First-principles data

Crystal & Case & Functional & Remark & F–Ga bond length to the surface [angstrom] & Vertical distance above the highest heavy atom of the adsorbate-free surface [angstrom] \\
\hline
clean β-Ga2O3(010) surface & F atom (bonded to Ga of the surface) of reacted MoF6 (split into F4Mo (on Ga and O) and 2 × F (on Ga)), adsorbed at a surface density of 0.73 × 10¹⁴ per cm² & r²SCAN+rVV10 & the surface is metastable, as it has a lower form; other products may be lower & 1.76 & 1.5 \\